InGaZnO4 quenched into the amorphous state at 3 K ps⁻¹, O atom (bonded to 2 In, 1 Ga and 1 Zn; 3.03 Å from the defect) at an O vacancy holding two H (charge +2; as one H on metal and a hydroxyl; the missing O was bonded to 2 In and 1 Ga; nearest metals Ga at 1.9 Å, In at 2.0 Å, In at 2.3 Å, Ga at 3.3 Å and Zn at 3.6 Å); r²SCAN (remark: not checked against measurements; a learned potential made the glass; without the cell's charged background, about 0.2 eV higher per unit of positive charge; with the core hole its sign may differ); initial-state O 1s binding-energy shift (relative to its element's mean in the defect-free film) 0.12 eV; initial-state O 1s binding-energy shift (relative to the same atom without the defect) 0.06 eV